TiSiC2 (space group No. 160)
functional: SevenNet-l3i5 (machine-learned potential)
remark: without LO-TO splitting
highest Γ-point phonon frequency: 733 cm-1

gallium nitride (GaN)
functional: GW (G0W0@PBE)
calculated electronic band gap: 2.82 eV
experiment: band gap = 3.44 eV (wurtzite, 300 K)